Computed values

According to r2SCAN+rVV10, a shorted capacitor of polar (Pca21) Hf0.5Zr0.5O2 (001) between CoAl(110) electrodes (8 cation planes thick, ordered alloy, CsCl-type CoAl strained to fit the film, abrupt single-domain model, polarization counted from cubic fluorite, at the interface that the polarization points away from) (remark: not checked against measurements; the electrode is strained by up to 6.9%) has an areal density of Zr(film)–Al(electrode) contacts of 6.3 per nm², a closest Zr(film)···Al(electrode) contact of 2.94 angstrom, a mean contact distance between the film's zirconium and the electrode's aluminum atoms of 3.15 angstrom, an areal density of Hf(film)–Al(electrode) contacts of 8.8 per nm², a closest Hf(film)···Al(electrode) contact of 3.10 angstrom and a mean contact distance between the film's hafnium and the electrode's aluminum atoms of 3.28 angstrom.